amorphous SiO2 with a surface OH density of 4.1 nm⁻², band of the bend of OH bonded to Si (the 2nd highest in wavenumber of 3 such; 2 modes per cell) at the reacting site before the step O-H* + O-MoOCl3* → (O)2MoOCl2* + HCl (earlier: MoOCl4 binds at O-H and loses Cl as HCl), 1.5 nm² per periodic cell
functional: GGA-PBEsol
remark: such values missed their lab check in r2SCAN+rVV10; one small patch, and a learned potential made the glass
intensity-weighted band center in the harmonic approximation: 881 cm^-1